Calculated properties

With rev-vdW-DF2, we obtain for an isolated sheet of BiI3-type VBr$_3$ (1 layer) a theoretical energy gap of 0.00 eV. Calculations on cubic spinel CdIn$_2$O$_4$ with GGA-PBE yield a theoretical energy gap of 0.82 eV.